strontium lanthanum gallium oxide (SrLaGaO4) [I4mm, #107], +1% (110) biaxial strain / WC (remark: doubtful) / hole effective mass (harmonic mean over directions): 2.314 m0
Li2Co3NbO8 [R-3m], -3% uniaxial strain along [1-100], other dimensions held / PBE (remark: doubtful) / hole effective mass (harmonic mean over directions): 2.488 m0
TaSbO5 [Amm2, #38] / PBE / hole effective mass (harmonic mean over directions): 2.057 m0
Cd2SnMgO4 [P4mm] / PBE (remark: doubtful: the gap is so narrow that the bands may be inverted) / hole effective mass (harmonic mean over directions): 1.728 m0
barium tin niobium oxide (Ba3SnNb2O9) [P-3m1, #164] / PBE / hole effective mass (harmonic mean over directions): 0.494 m0
GaBP2 [R3m, #160], +0.8% (0001) biaxial strain / PBE / hole effective mass (harmonic mean over directions): 0.259 m0 / strain energy E_s: 1.435 meV per atom / average in-plane stress (tensile positive): 1.792 GPa
Cd2Zn2Se2TeS [P31m, #157] / PBE+D3(BJ) / hole effective mass (harmonic mean over directions): 0.261 m0
lithium lutetium chloride (Li2LuCl5) [I4/m, #87], -0.75% uniaxial strain parallel to [110] / WC (remark: doubtful) / hole effective mass (harmonic mean over directions): 1.264 m0